Simulation summary

1. Sb4SiSe2S6 (R3m): GGA-PBEsol harmonic mean of the directional hole effective masses 0.637 m_e, Voigt–Reuss–Hill shear modulus 6.42 GPa, modulus of elasticity (Hill average) 18.25 GPa, highest Gamma-point phonon wavenumber of the calculated cell 470.5 1/cm, median of the energy distribution of optical transitions 3.373 eV, ΔH_mix relative to Sb4SiSe8 (F-43m) and Sb4SiS8 (F-43m) 2.836 meV atom⁻¹
2. Rb2ReI6 (Fm-3m): GGA-PBEsol (remark: not the ground state) harmonic mean of the directional hole effective masses 1.832 m_e, Voigt–Reuss–Hill shear modulus 5.79 GPa, modulus of elasticity (Hill average) 14.98 GPa, second-order elastic constant C11 17.10 GPa, second-order elastic constant C12 9.66 GPa, second-order elastic constant C44 7.78 GPa
3. Bi2O2BrI (P4mm), nanosheet, 2 layers: PBEsol+D3(BJ) harmonic mean of the directional hole effective masses 0.481 m_e
4. Ga4SeSTe4 (Cm): GGA-PBEsol harmonic mean of the directional hole effective masses 0.320 m_e, Voigt–Reuss–Hill shear modulus 17.70 GPa, modulus of elasticity (Hill average) 43.56 GPa, highest Gamma-point phonon wavenumber of the calculated cell 357.3 1/cm, ΔH_mix relative to Ga2SeTe2 (Imm2) and Ga2STe2 (Imm2) 0.628 meV atom⁻¹, Poisson's ratio (Hill) 0.231